diamond(100)-(2×1), with one F on each dimer atom, etch step (*C)2(*CF)CF + F(g) → (*C)(*CF)CF2 + *C• (F• breaking the C-C back bond), 1.01 nm² cell | r2SCAN+rVV10 | r(C–F) for the newly formed bond, product 1.33 Å